According to transition-state theory on rev-vdW-DF2//r²SCAN+rVV10 (no better than guessing on published processes), the initial uptake of bis(cyclopentadienyl)ruthenium with no inhibitor on native tungsten oxide, modeled as amorphous WO3 with 4.1 OH groups per nm², relative to amorphous SiO2 with 4.1 OH groups per nm² (precursor supplied at 10 Pa) (remark: this method missed its lab check on sticking probabilities; first steps on ideal surfaces, not a film's selectivity; one patch of a glass that a learned potential made; the slab has a lower form; this approach missed its lab check on selectivity; uptake on oxidised W is rough) has a decades of uptake selectivity, oxidised W over SiO2, at 150 °C of 10.3, a decades of uptake selectivity, oxidised W over SiO2, at 250 °C of 7.5 and a decades of uptake selectivity, oxidised W over SiO2, at 350 °C of 5.6.